DFT results

clean (111) facet of Cu, reaction [C4H9S]* + Ru(tmm)(CO)3 → [C4H9S]Ru(tmm)(CO)2* + CO (Ru(tmm)(CO)3 = tricarbonyl(trimethylenemethane)ruthenium) at a full inhibitor layer of diethyl sulfide (bound by Et2S → C4H9S* + ½ H2; 2.7 per nm²), 1.48 nm² cell by optB88-vdW//r2SCAN+rVV10 (remark: not checked against measurements) → reaction energy (from the separated reactants to the adsorbed products) 0.65 eV
diamond cubic Si, iron-zinc pair (Feᵢ–Zn_Si), charge -1, spin 3/2, about C3v symmetry, nucleus: Si with 4 Si at 2.34 to 2.39 Å and 1 Fe at 2.46 Å, 2.46 Å from the atom with the most spin, mean of 3 alike by HSE06 (remark: the isotropic part lacks core polarization) → isotropic ²⁹Si hyperfine coupling a -3.05 MHz, axial ²⁹Si hyperfine coupling b (A∥ = a + 2b) 1.00 MHz
the reaction CF2O* → CF2* + O* on Ir(111) by optB88-vdW//rev-vdW-DF2 (remark: not checked against measurements) → reaction energy (each species adsorbed separately) 0.02 eV
the reaction CH2C(OH)CHCO* → CH2C(O)CHCO* + H* on Ni(111) by r2SCAN+rVV10//rev-vdW-DF2 (remark: not checked against measurements) → reaction energy (each species adsorbed separately) -0.63 eV
SiO2 on the polar faces of 4H-SiC, C atom (bonded to 3 Si at 1.78 to 1.79 Å; 0.0 Å from the defect's centre; 0.8 Å into the 4H-SiC from the interface at the C face (000-1) of 4H-SiC) at a C dangling bond (backed by three Si) (charge -1; 0.8 Å into the 4H-SiC from the interface at the C face (000-1) of 4H-SiC) in a stack by r2SCAN ΔSCF on HSE06 geometries (remark: atoms' shifts narrowly missed their lab check; one small model of the interface) → core-level C 1s binding-energy shift (relative to the mean line inside the 4H-SiC without the defect) -2.18 eV
gas-phase reaction SiH3Me + NH3 → SiH2Me(NH2) + H2 by transition-state theory on PBE0-D3(BJ) (remark: not checked against measurements; the barrier from the reactants' complex may be much higher) → log10 of the rate per molecule in s⁻¹ under 100 Pa of the co-reactant (200 °C) -13.9, log10 of the rate per molecule in s⁻¹ under 100 Pa of the co-reactant (300 °C) -10.9, log10 of the rate per molecule in s⁻¹ under 100 Pa of the co-reactant (400 °C) -8.8
amorphous InGaZnO4 of low density (5.53 g/cm³), In atom (bonded to 5 O; to 6 O without the defect; 2.38 Å from the defect) at an O vacancy (charge 0; the missing O was bonded to 3 In and 1 Ga; nearest metals In at 2.2 Å, Ga at 2.2 Å, In at 2.4 Å, In at 2.8 Å and In at 3.0 Å) by LAK on r2SCAN geometries (remark: such values missed their lab check, which had only other elements; a learned potential made the glass) → quadrupole coupling C_Q of ¹¹⁵In 136 MHz
NiCl₂(101̄4) with a single extra NiCl₂ formula unit, reaction Ni(hfac)* + Cl* + Hhfac(g) → Ni(hfac)2* + HCl(g) at the added Ni atom (originally bonded to 4 Cl), 1.44 nm² cell by RPBE//r2SCAN+rVV10 (remark: not checked against measurements; crowded by its periodic images) → reaction energy of the ligand's uptake 0.57 eV